First-principles data

Calculations on Ag2AlTi (P4/mmm) with HISS yield a net moment of 0.35 μB/atom.
With DFT (PBEsol), we obtain for CuNpOP (P4/nmm) a net moment of 0.76 μB/atom.
With DFT (PBEsol), we obtain for C6FeMnN6Rb2 (Fm-3m) (+1% uniaxial strain along [111]) a net moment of 0.06 μB/atom.
With OFR2, we obtain for MnFeGe (P63/mmc) a net moment of 0.90 μB/atom.
With DFT-LDA, we obtain for Al2Co4CuRh (Cmmm) a net moment of 0.23 μB/atom.
With DFT (PBEsol), we obtain for Rb3OsO4 (I4/mmm) a net moment of 0.12 μB/atom.
Calculations on MoAg4 (I4/m) with DFT (r2SCAN) yield a net moment of 0.61 μB/atom.
With HISS, we obtain for Co2Ga2Ir2RuZn (P4mm) a net moment of 0.65 μB/atom.
With TM, we obtain for FeCoPtNi5 (Pmm2) a net moment of 1.03 μB/atom.
Calculations on O12ReU3 (Im-3m) (+0.75% biaxial strain in the (110) plane) with DFT (r2SCAN) yield a net moment of 0.06 μB/atom.
With PBEsol+SOC, we obtain for Au2U (P6/mmm) (remark: not the ground state) a net moment of 0.66 μB/atom.
Calculations on Fe2MgO9Sr3 (P-3m1) (on the lattice of Ba3MgFe2O9) with DFT (PBEsol) yield a net moment of 0.00 μB/atom.